Simulation summary

Crystal, Space group, Method, Result
Cr3S4, R-3, SevenNet-0 (machine-learned potential), G_VRH 25.82 GPa; polycrystalline Young's modulus (Hill) 63.47 GPa; C11 77.76 GPa; C12 20.49 GPa; C13 23.77 GPa; C33 61.33 GPa
Rb2LaBiS4, #10, SevenNet-l3i5 (machine-learned potential), G_VRH 19.36 GPa; polycrystalline Young's modulus (Hill) 49.43 GPa; ν (Hill average) 0.276; v_L (polycrystal) 3.756 km s⁻¹; polycrystalline shear wave velocity 2.088 km s⁻¹; Debye temperature from elastic wave velocities 222.2 K
UPdCu4, #216, MACE-MPA-0 (machine-learned potential), G_VRH 52.89 GPa; polycrystalline Young's modulus (Hill) 139.2 GPa; C11 195.3 GPa; C12 91.68 GPa; C44 53.61 GPa; ν (Hill average) 0.316
gold monosulfide, #12, rev-vdW-DF2, G_VRH 11.88 GPa; polycrystalline Young's modulus (Hill) 31.44 GPa; E − E(P21/c) -23.03 meV per atom; ν (Hill average) 0.323
Hf3Zr2TiPd6, #35, PET-MAD-S 1.6 (machine-learned potential), G_VRH 40.29 GPa; polycrystalline Young's modulus (Hill) 107.9 GPa; ν (Hill average) 0.339; v_L (polycrystal) 3.926 km s⁻¹; polycrystalline shear wave velocity 1.936 km s⁻¹; Debye temperature from elastic wave velocities 246.6 K
Mg3MnO4, #65, GGA-PBEsol, G_VRH 99.70 GPa; polycrystalline Young's modulus (Hill) 247.3 GPa; highest spin magnetic moment among all atomic sites 4.212 Bohr magnetons; ν (Hill average) 0.240; v_L (polycrystal) 8.426 km s⁻¹; polycrystalline shear wave velocity 4.926 km s⁻¹
TaVIr10, #44, PET-OMat-S (machine-learned potential), G_VRH 165.9 GPa; polycrystalline Young's modulus (Hill) 423.6 GPa; ν (Hill average) 0.276; v_L (polycrystal) 5.133 km s⁻¹; polycrystalline shear wave velocity 2.854 km s⁻¹; Debye temperature from elastic wave velocities 386.9 K
Zn7S5SeTe, #160, PET-MAD-S 1.6 (machine-learned potential), G_VRH 31.57 GPa; polycrystalline Young's modulus (Hill) 81.94 GPa; C11 111.6 GPa; C12 49.26 GPa; C13 39.12 GPa; C33 130.4 GPa